Simulation summary

With PBE with spin-orbit coupling, by independent particles and with the shift to HSE06's gap, at long wavelengths, we obtain for alpha-PbF2 (gap: HSE06, wavelength: 589, thickness: 500) an independent-particle refractive index with SOC in the long-wavelength limit of 1.94 and an independent-particle birefringence in the long-wavelength limit including SOC of 0.019.
With PBE with spin-orbit coupling, by independent particles and with the shift to HSE06's gap, at long wavelengths, we obtain for F2 O1 Pb2 (Pnma, No. 62) (gap: HSE06, wavelength: 589, thickness: 500) an independent-particle refractive index with SOC in the long-wavelength limit of 2.12 and an independent-particle birefringence in the long-wavelength limit including SOC of 0.093.